Calculated properties

Compound  System  Theory  Remark  ¹⁷O quadrupolar coupling constant C_Q [MHz]  EFG asymmetry parameter η
amorphous InGaZnO4 (cooled at 3 K/ps)  O atom (bonded to 1 Ga and 2 Zn; 3.94 Å from the defect) at interstitial H (charge -1; as a hydroxyl; nearest metals Zn at 2.5 Å, Ga at 2.7 Å, Ga at 2.8 Å, Zn at 2.8 Å and In at 2.9 Å)  DFT (r2SCAN)  such values missed their lab check; a learned potential made the glass; metals trap two of the electrons, and in HSE06 such forms are almost never as stable as charge +1  5.14  0.10